Computed values

Formula  Space group  Method  B_0 [GPa]  measured
Cu  Fm-3m  PET-MAD-S 1.6 (machine-learned potential)  132  bulk modulus = 131 GPa (approximate)